Task: estimate the HSE06 on r2SCAN geometries result for an In atom (bonded to 6 O at 2.13 to 2.33 Å) in amorphous phase of InGaZnO4 (3 K/ps quench) (defect-free, quenched sample 8) (remark: such values missed their lab check, which had only other elements; a learned potential made the glass).
Answer: QCC C_Q for In-115 -153 MHz